Simulation summary

[RPBE//rev-vdW-DF2] CH3CH2O adsorbed on Mo(110) precovered with 1.1 PhMe per nm², supercell area of 1.75 nm² (remark: the same calculation in rev-vdW-DF2 missed its lab check on clean surfaces; the clean surface's cell may differ in width): ΔΔE_ads vs. clean surface (positive = weaker binding) = 0.12 eV
[RPBE//rev-vdW-DF2] Rh(acac)(CO)₂ on Rh(211) at a precoverage of 4.5 Si per nm², 1.78 nm² cell, acac: acetylacetonate (remark: the same calculation in rev-vdW-DF2 missed its lab check on clean surfaces; an adsorbed state may be short-lived): ΔΔE_ads vs. clean surface (positive = weaker binding) = 0.96 eV
[optB88-vdW//rev-vdW-DF2] CH₃CH₂I adsorbate on Ru(0001) predosed with 0.6 p-cymene per square nanometre, 1.59 nm² cell, cymene: p-cymene (remark: the same calculation in rev-vdW-DF2 missed its lab check on clean surfaces; the clean surface's cell may differ in width): ΔΔE_ads vs. clean surface (positive = weaker binding) = 0.06 eV
[RPBE//rev-vdW-DF2] Al(CH₃)₃ on Al/Co-terminated CoAl(110) with 6.6 preadsorbed CO per nm², supercell area of 0.91 nm² (remark: the same calculation in rev-vdW-DF2 missed its lab check on clean surfaces; an adsorbed state may be short-lived; it may split as it lands; it binds differently on the clean surface): ΔΔE_ads vs. clean surface (positive = weaker binding) = 0.74 eV
[RPBE//rev-vdW-DF2] CH₃OH on CH₂CHCH₂-precovered Ir(111) (2.9 CH₂CHCH₂/nm²), supercell area of 1.03 nm² (remark: the same calculation in rev-vdW-DF2 missed its lab check on clean surfaces; it binds differently on the clean surface): ΔΔE_ads vs. clean surface (positive = weaker binding) = 0.15 eV